DFT results

Crystal & Method & Shortest interatomic distance across the interface [Å] & Interface dipole potential step ΔV [eV] \\
\hline
cubic ZrO$_{2}$(110) on a trigonal GeO$_{2}$(10$\bar{1}$0) substrate & r2SCAN+rVV10 & 1.71 & -2.80 \\
P-31m Ta2N(11-2-1) on I-42d CdSnAs2(110) & r2SCAN+rVV10 & 2.54 & -0.14 \\